DFT results

crystal	symmetry	system	method	remark	work function φ [eV]	lab value
Mg4PtPdGe2(11-20) slab	#187	10.9 Å thick layer	HSE06	-	4.20	-
HfCrP	-	(001)-cut slab, ca. 8 Å thick, outermost hafnium exchanged for niobium	PBEsol	doubtful	4.26	-
FeCoPBr	#25	freestanding sheet, 3-layer stack	rev-vdW-DF2	doubtful	3.57	-
RhAu8	I4/mmm	(001) surface, 4.1 Å film	HSE06	-	5.31	-
Ir8Cu(100) slab	#139	4.0 Å thick layer	PBEsol	-	5.04	-
YSc8(110) slab	#139	20.7 Å thick layer	r2SCAN	-	2.82	-
Pd7Cu5	-	(100)-cut slab, ~7 Å slab cut parallel to {10-10} of the hexagonal parent structure, with Zn occupying the outermost Cu sites	MGGAC	-	4.95	-
Ti2VGe2	P4/mbm	(101) surface, 7.7 Å film	HSE06	-	4.08	-
BaIrGe	P4/nmm	(100) surface, 10.5 Å film	PBEsol	-	2.66	-
NiAgCu4Al2	R3m	(11-20) surface, 6.2 Å film	r²SCAN+rVV10	-	4.76	-
HfTiSSe3	-	Ga dopant on a Ti site in a sheet, on 1 of 6 sublattice sites	optPBE-vdW	-	6.05	-
rutile vanadium(IV) oxide(001) slab	-	7.0 Å thick layer	PBEsol	-	4.70	VO2 (P21/c): work function = 4.81 eV
Zr2Pt2GaBi(110) slab	#122	8.9 Å thick layer	PBEsol	-	3.97	-
Ti2WAl(110) slab	#225	6.7 Å thick layer	HSE06	-	4.65	-
YTaGe(100) slab	#129	8.0 Å thick layer	HSEsol+SOC	-	3.88	-
SrPdZnGe2(100) slab	#119	6.4 Å thick layer	PBEsol	-	3.88	-
SrIrBN(100) slab	#129	13.1 Å thick layer	HSE12	-	3.63	-
La4YSe5	I4/mmm	(110) surface, 11.9 Å film	r2SCAN	-	2.46	-
MgLaZnIn2(100) slab	#119	4.5 Å thick layer	PBEsol	-	3.66	-
TiMo2	-	(110)-cut slab, film thickness ~11 Å	optB88-vdW	-	4.47	-
MoSiC2(11-20) slab	#160	7.7 Å thick layer	r2SCAN	-	4.57	-
L12 AgCu3	Pm-3m	(111) surface, 8.6 Å film	r²SCAN+rVV10	-	4.79	-
MgAuSb	F-43m	(110) surface, 11.4 Å film	r²SCAN+D3(BJ)	-	4.19	-
TaRh6Pt5(010) slab	#65	17.4 Å thick layer	HSE06	-	5.17	-
TiTaMoIr(110) slab	#216	6.6 Å thick layer	r2SCAN	-	4.62	-
CuS2	R-3m	(11-20) surface, 12.7 Å film	r²SCAN+D3(BJ)-ATM	-	5.17	-
Ti6ZnAs2(10-10) slab	#189	11.9 Å thick layer	r²SCAN+D3(BJ)	-	3.86	-
ScPt5Zn4(110) slab	#123	4.1 Å thick layer	r²SCAN+SOC	-	4.55	-
MgY2Ga2(100) slab	#127	3.7 Å thick layer	r2SCAN	-	3.06	-
YMnC2(11-20) slab	#194	5.0 Å thick layer	r2SCAN	doubtful: the cells may differ in a second way, such as a distortion that only some of them made, so their differences needn't come from the stated change	2.58	-
LuScO2(11-20) slab	#166	3.5 Å thick layer	r²SCAN+rVV10	-	2.65	-
Rh2InP(100) slab	#59	7.1 Å thick layer	PBEsol	-	4.70	-